DFT results

Q: What does r2SCAN give for Co₄Fe₃ (R3̄m) (remark: doubtful: it includes the strain energy of another functional's geometry)?
A: The formation energy from the elements is 0.59 eV per atom.

Task: estimate the MACE-MPA-0 (machine-learned potential) result for PdSb (Fm-3m).
Answer: formation energy from the elements -0.25 eV per atom

Q: What does r2SCAN give for GaBNSb (Pmm2) (remark: doubtful: it includes the strain energy of another functional's geometry)?
A: The formation energy from the elements is 0.20 eV per atom.

Q: What does SevenNet-l3i5 (machine-learned potential) give for NbTa₂Cs₃O₉ (P3̄m1)?
A: The formation energy from the elements is -2.31 eV per atom.

Task: estimate the PBE result for Cu₂SiPAs (P4mm).
Answer: formation energy from the elements 0.19 eV per atom

Task: estimate the PW91 result for GaAl₂As₃ (P3m1) (remark: doubtful: it includes the strain energy of another functional's geometry).
Answer: formation energy from the elements -0.46 eV per atom

Task: estimate the PBE result for a 2D sheet of WSeTe.
Answer: formation energy from the elements -0.22 eV per atom

Q: What does PBEsol give for Mo₄WTaP₆ (Pmm2)?
A: The formation energy from the elements is -0.75 eV per atom.